Computed values

At the r2SCAN+rVV10 level, PdLaI (space group P-3m1) shows a compression modulus of 28 GPa.

At the r²SCAN level, GdScO2 (space group R-3m) shows a compression modulus of 120 GPa.

According to r²SCAN, Al4FeLa (space group Pmma) has a compression modulus of 80 GPa.

At the r²SCAN level, BiPdBa (space group Pnma) shows a compression modulus of 48 GPa.

According to r2SCAN+rVV10, Pb5Bi2S8 (space group P-3m1) has a compression modulus of 46 GPa.

According to r2SCAN+U, Ni2LiO4 (space group Imma) has a compression modulus of 148 GPa.

According to r²SCAN, CdHg2Te2Se (space group P3m1) has a compression modulus of 43 GPa.

In experiments on ZnS (Fm-3m), the bulk modulus is 85 GPa (high-pressure phase, powder, isothermal, extrapolated to zero pressure, derivative assumed 4, static compression). At the r²SCAN level, rock-salt ZnS (space group Fm-3m) shows a compression modulus of 98 GPa.

At the GGA-PBEsol level, Zr3NbC4 (space group C2/m) shows a compression modulus of 257 GPa.

According to r²SCAN, AlMg30CuO32 (space group P4/mmm) has a compression modulus of 168 GPa.

When FeO (wustite, Fm-3m) is measured, the bulk modulus is 153 GPa (isothermal). According to r2SCAN+U+rVV10, FeO (space group C2/c) has a compression modulus of 169 GPa.

At the r2SCAN+U level, LaCu3Cr4O12 (space group Im-3) shows a compression modulus of 222 GPa.

According to r²SCAN, Sn8Cd3Be4OsP16 (space group I-4) has a compression modulus of 72 GPa.

At the r²SCAN level, InPt (space group P6_3/mmc) shows a compression modulus of 130 GPa.

At the r²SCAN level, PdNi2Sc6 (space group P-3m1) shows a compression modulus of 91 GPa.

According to r2SCAN+U, Cr8InSc7Te8O48 (space group P-1) has a compression modulus of 178 GPa.

According to r2SCAN+rVV10, Cd6Ag6Ca (space group Immm) has a compression modulus of 80 GPa.

At the r²SCAN level, Ga6Mn2Hf3 (space group Pmmn) shows a compression modulus of 111 GPa.

At the r²SCAN level, Al2Nb3TiC2 (space group P3m1) shows a compression modulus of 176 GPa.

According to r²SCAN, Bi2Ge2S5 (space group P-3m1) has a compression modulus of 29 GPa.

At the r²SCAN level, Ir2Cu (space group P-3m1) shows a compression modulus of 291 GPa.

At the r²SCAN level, PrAgAl (space group Pnma) shows a compression modulus of 65 GPa.

At the r²SCAN level, IrScGe (space group Pnma) shows a compression modulus of 166 GPa.

At the r²SCAN level, Fe8Ni (space group C2/m) shows a compression modulus of 186 GPa.